DFT results

PBEsol on r2SCAN geometries run on an extra Ca atom in amorphous Si4O5N2, Fermi level at mid-gap (remark: not checked against measurements; a learned potential made the glass; no lower charge was tried) finished: energetically favoured charge state = 0.00 e
r2SCAN+rVV10//rev-vdW-DF2 run on the reaction SiClOCH(CH2N(CH3)2)(CH3)* → SiOCH(CH2N(CH3)2)(CH3)* + Cl* on Ni/Si-terminated NiSi(111) (remark: the same calculation in rev-vdW-DF2 missed its lab check) finished: activation energy from the adsorbed reactant = 0.42 eV
LC-ωPBE-D3(BJ)/SMD//B3LYP-D4 run on wet-etch reaction in which aqueous HF2⁻ breaks the Ge-Ge bond of germanium modeled as a GeH2F-GeH3 cluster, microsolvated by 3 extra waters, 1 mol/L etchant, direct reaction without forming an adduct, not the most favorable path found (remark: this method missed its lab check; ωB97M-V's barriers for Ge and SiGe are far above those from measured etch rates) finished: free energy of activation ΔG_act (25 °C, max. rise from reactants or any prior minimum) = 153.6 kJ mol⁻¹
a collision-limit estimate on ωB97M-V//PBE0-D3(BJ) run on gas-phase reaction ZnCl2(SMe2) → ZnCl2 + Me2S (remark: not checked against measurements) finished: common logarithm of an upper bound on the high-pressure-limit rate constant in s⁻¹ at 200 °C = 8.7, common logarithm of an upper bound on the high-pressure-limit rate constant in s⁻¹ at 300 °C = 10.1, common logarithm of an upper bound on the high-pressure-limit rate constant in s⁻¹ at 400 °C = 11.1
transition-state theory on HSE06-D3(BJ)//r2SCAN+rVV10 run on methylated amorphous SiO2 (a model of SiOCH), with 2.8 Si-CH3 and 1.4 OH per nm², reaction O-H* + SiH3(NiPr2) → O-SiH2(NiPr2)* + H2 (SiH3(NiPr2) = (diisopropylamino)silane), 1.45 nm² cell, gas at 10 Pa (remark: r2SCAN+rVV10 missed its lab check on sticking probabilities; one patch of a glass that a learned potential made; the slab may have a lower form; with estimated vibrations) finished: base-10 logarithm of the unimolecular rate constant from the adsorbed state in s⁻¹ at 250 °C = -2.7
DFT (LDA) run on 0°-aligned heterobilayer with a WSe2 bottom layer, a MoSe2 top layer and the stacking sequence AbA CaC, sites lettered from the bottom, anions in capitals, strained to a common lattice, doped by two symmetric gates, carriers at 300 K, atoms held fixed, steps are vacuum above minus below, each extrapolated to the plane midway between the outermost atoms (remark: the same calculation in r2SCAN+rVV10 missed its lab check) finished: potential step at a hole density of 3×10¹³ cm⁻² = -13.4 mV, potential step at a hole density of 1×10¹³ cm⁻² = 10.8 mV, potential step at a hole density of 0.3×10¹³ cm⁻² = 19.1 mV, electrostatic potential step Δφ in the undoped limit = 22.6 mV, electrostatic potential difference across the stack at an electron concentration of 0.3×10¹³ cm⁻² = 11.7 mV, electrostatic potential difference across the stack at an electron concentration of 1×10¹³ cm⁻² = -12.2 mV
r2SCAN+rVV10 run on a free-standing (001) film of 6 cation layers cut from polar orthorhombic (Pca21) Hf0.5Zr0.5O2, polar axis c, Hf and Zr in alternate planes, with 1 × (O replaced by N on the positive face and O replaced by F on the negative face) per 26 Å² cell (remark: not checked against measurements) finished: mean bond length of N bound to 4 cations (inside the film) = 2.12 Å, mean Bader charge of N bound to 4 cations (inside the film) = -1.66 e
rev-vdW-DF2 run on unmodified molybdenum (110), ordered monolayer of the phosphonic acid C2H7O3P (R-PO(OH)2 → RPO3H* + ½ H2, R = ethyl), Γ = 4.77 molecules nm⁻², 1/cell finished: mean molecule–substrate bond count = 3 per molecule, average distance from the adsorbate's O to the surface Mo atoms it is bonded to = 2.27 angstrom